Computed values

When B_i diffusion in tantalum metal [Im-3m] (at the highest-energy saddle point for 3D diffusion, B coordinated by 4 Ta) is calculated with r2SCAN, the shortest B-Ta distance is 2.13 Å, the distance of B from the nearest ideal Ta site is 1.85 Å and the length of B's hop is 1.65 Å.